| crystal | symmetry | case | experiment | theory | remark | γ_surf [J/m2] |
|---|---|---|---|---|---|---|
| ZrO2 | Pca21 | (010) surface, 5.1 Å film | ZrO2 (phase not stated): mean surface energy 0.6 J/m² | rigid-ion Morse (force field) | - | 2.71 |
| half-Heusler NbRuSb | F-43m | (110) surface, 4.4 Å film | - | revPBE | doubtful: it includes the strain energy of another functional's geometry | 1.60 |
| GeTi2O6 | C2 | (001) surface, 17.8 Å film | - | DFT-PBEsol | - | 1.56 |
| monoclinic HfNbAl6 | C2/m | (010) facet, 3.9 Å thick film | - | DFT-PBE | - | 1.84 |
| t-hafnia | - | (100) facet, 3.6 Å thick film | - | DFT-PBEsol | - | 1.03 |
| rhombohedral NaLaOSe | R3m | (11-20) facet, 8.0 Å thick film | - | MACE-MPA-0 (machine-learned potential) | - | 0.46 |
| cubic Pd (palladium) | Fd-3m | (001) facet, 8.4 Å thick film | Pd (fcc, Fm-3m): mean surface energy 2.1 J/m² | DFT-PBEsol | - | 1.78 |
| Sn2SSe | R-3m | (11-20) surface, 6.2 Å film | - | MACE-MPA-0 (machine-learned potential) | - | 0.42 |